Calculated properties

formula & symmetry & case & method & remark & result \\
\hline
complexation equilibrium [Ba(H2O)9]²⁺ + C2H6O7P2²⁻ ⇌ [Ba(C2H6O7P2)(H2O)7] + 2 H2O in water & - & ligand, in any protonation state: 1-hydroxyethane-1,1-diphosphonate & r2SCAN-D4/SMD//B3LYP-D4 with no outer waters & the same calculation in ωB97M-V/SMD missed its lab check; the method's mean absolute error on like measurements is 10.1 log units & lg K for complex formation at 25 °C 8.9 \\
monoclinic hafnium(IV) oxide & P2_1/c, monoclinic & Ti atom occupying a Hf lattice site neighboring a N interstitial, μ_tot(q = 0) = 1 μB, μ_tot(q = -1) = 0 μB & HSE06 & one charge is never the lowest (negative U); such values missed their lab check & emission bandwidth at 0 K for electron capture by a center of charge 0 0.56 eV \\
an O vacancy near the interface of SiO2 on relaxed Si0.25Ge0.75(001) & - & 4.0 Å into the amorphous SiO2 from interface 1, at a site bonded to 2 Si & TASK & one site in one model; one charge is only metastable; the same calculation in HSE06 missed its lab check & E_t − E_v (+1/0), Si0.25Ge0.75 -3.26 eV \\
hexagonal AlN (aluminium nitride) & P6_3mc, hexagonal & V on Al's site at the threading edge (a-type) dislocation, Burgers vector 1/3⟨11-20⟩, line along [0001], glide plane (1-100), core structure: 4 ring, one defect per 10.0 Å of line & dielectric-dependent r2SCAN hybrid on r2SCAN geometries & the same calculation in r2SCAN missed its lab check in Si; the clean core has a lower form, which was corrected for & segregation energy to the dislocation for charge state 0, sign chosen so that positive means attraction 1.53 eV \\